Simulation summary

Crystal; Symmetry; Method; ΔEf [eV per atom]
Bi1 In1 Se3; R3m, rhombohedral; vdW-DF3-opt2; -0.43